First-principles data

SiMe3Cl adsorbed on Ru(0001), with a quarter layer of O in hcp hollows (2×2), non-dissociative adsorption, θ = 0.99 nm⁻² by RPA@PBEsol//r2SCAN+rVV10 (remark: not checked against measurements; at best metastable, as a reacted form is lower in r2SCAN+rVV10) -> adsorption energy (negative if bound) -0.75 eV
Si (Fd-3m), 90° Shockley partial, Burgers vector 1/6⟨112⟩, line along ⟨110⟩, glide plane (111), core structure: glide set, with the single-period reconstruction, dipole array with cores 19 Å apart by DFT-r2SCAN (remark: the same calculation in HSE06 missed its lab check) -> highest filled level above the bulk valence band (with a bulk gap of 0.77 eV) 0.08 eV, lowest empty level above the bulk valence band (with a bulk gap of 0.77 eV) 0.59 eV